Simulation summary

formula & space group & case & method & remark & result \\
\hline
tetragonal RhCd$_2$ & P4/mmm & - & MACE-MPA-0 (machine-learned potential) & - & bulk modulus B 70 GPa \\
cubic NaMoTl$_2$F$_6$ & Fm$\bar{3}$m & +2% biaxial strain in the (111) plane, other dimensions held & r²SCAN & without LO-TO splitting & top zone-centre optical mode 514 cm⁻¹ \\
rhombohedral RbAgF$_2$ & R$\bar{3}$m & - & LDA & - & electron band mass 0.89 m_e \\
cubic LuWF$_6$ & Fm$\bar{3}$m & - & r²SCAN & - & crystal density 5.424 g/cc; ⟨d$_{NN}$⟩ 2.050 Å; lattice constant a 8.335 Å; average distance from the Lu site to its 6 nearest neighbors 2.128 Å \\